monoclinic Ag3ZnIn2 [C2/c] was studied in r²SCAN, where its electrons per atom (filled shells, Ag 4d) equals 9.8, its band centre from the Fermi level (filled shells, Ag 4d) equals -5.21 eV, its electrons per atom (filled shells, Zn 3d) equals 10, its band centre from the Fermi level (filled shells, Zn 3d) equals -7.80 eV, its electrons per atom (filled shells, In 5s) equals 1.4 and its band centre from the Fermi level (filled shells, In 5s) equals -5.67 eV. Within r²SCAN, tetragonal La2MnZnAs2O2 [P-4m2] is found to have a nearest neighbours (La–O) of 2.38 Å, a nearest neighbours (Mn–As) of 2.56 Å and a nearest neighbours (Zn–As) of 2.56 Å. Within r²SCAN, orthorhombic Sr2RhIrAl4 [Amm2] is found to have an interband ε2 (0.5 eV) of 62, an interband ε2 (0.75 eV) of 38, an interband ε2 (1 eV) of 27, an interband ε2 (1.25 eV) of 22, an interband ε2 (1.5 eV) of 17 and an interband ε2 (2 eV) of 6.6. Within r²SCAN, tetragonal SrMg9Ga2 [I4_1/amd] is found to have a theoretical band gap of 0.0 eV. Within r²SCAN, tetragonal Ca2Pt3AlSi4 [P-4m2] is found to have a width of hyperbolic range of 0.00 eV and a mean interband ε2 from 800 to 2500 nm of 30. trigonal Sc3ZrGe2C2 [P3m1] was studied in r²SCAN, where its colour CIELAB (L*) equals 79, its colour CIELAB (a*) equals -2, its colour CIELAB (b*) equals 7 and its colour CIELAB (C*) equals 7. hexagonal LaBr2F [P6_3/mmc] was studied in r2SCAN+rVV10, where its hole mass (in the ab plane) equals 2.7 m_e and its hole mass (along c) equals 0.53 m_e. Within r2SCAN+rVV10, monoclinic C14H10N2O [P2_1] is found to have an electron density of states mass of 6.3 m_e, an effective density of conduction states at 300 K of 4e+20 per cm³, a distance to the next conduction band of 0.00 eV, a hole mass of 3.9 m_e, a hole density of states mass of 6.1 m_e and an effective density of valence states at 300 K of 3.8e+20 per cm³. monoclinic PdAuBi4 [P2_1/c] was studied in r2SCAN+rVV10, where its field gradient Vzz (Pd) equals -0.99 ×10²¹ V/m², its field gradient's asymmetry (Pd) equals 0.36, its quadrupole coupling size (Pd) equals 15.8 MHz and its highest NQR line (Pd) equals 4.62 MHz. Within r2SCAN+rVV10, monoclinic Mg2P2Se6 [C2/m] is found to have a hole density of states mass of 1.8 m_e, an effective density of valence states at 300 K of 5.9e+19 per cm³ and a distance to the next valence band of 0.34 eV. rhombohedral CmSI [R-3m] was studied in r2SCAN+rVV10, where its distance to the next valence band of its spin equals 0.30 eV. NiCu [I41/amd] was studied in r²SCAN, where its bulk modulus equals 188 GPa.